DFT results

BaNiSi (P4/nmm, No. 129), (100) face, 10.0-Å-thick slab; MACE-MPA-0 (machine-learned potential); surface energy 0.64 J/m2
Fe2Co3 (R-3m), (0001) surface, 8.1 Å film; r2SCAN; surface energy 2.97 J/m2
BaAgI3 (C2/m, No. 12), (001) face, 20.3-Å-thick slab; HSE06; surface energy 0.14 J/m2
MoCu5 (P4/mmm), (110) surface, 5.4 Å film; HSE12s (remark: doubtful: it includes the strain energy of another functional's geometry); surface energy 1.79 J/m2
iron (Fe) (R-3m, No. 166), (0001) face, 13.5-Å-thick slab; SevenNet-0 (machine-learned potential); surface energy 1.31 J/m2 [lab value: Fe (phase not stated): mean surface energy 1.95 J/m² (crystal-vapour)]
ZnAs2 (P43212), (001) surface, 9.7 Å film; r2SCAN; surface energy 0.44 J/m2
Ag2CuAl (P4mm, No. 99), (110) face, 6.4-Å-thick slab; HSE06 (remark: doubtful: it includes the strain energy of another functional's geometry); surface energy 1.05 J/m2
Mg4In2N (I4_1/amd, No. 141), (110) face, 7.7-Å-thick slab; r2SCAN+rVV10; surface energy 1.17 J/m2
Ta5Ru3 (P4/mmm, No. 123), (110) face, 4.5-Å-thick slab; MACE-MPA-0 (machine-learned potential); surface energy 2.24 J/m2
NiAs-type niobium monosulfide, (11-20) face, 6.5-Å-thick slab; MACE-MPA-0 (machine-learned potential); surface energy 0.95 J/m2
W2Co3Ni3 (R32), (10-10) surface, 3.9 Å film; MACE-MPA-0 (machine-learned potential); surface energy 2.49 J/m2
Zr3Ru2NiGa3 (P-62m, No. 189), (10-10) face, 12.3-Å-thick slab; r2SCAN; surface energy 2.12 J/m2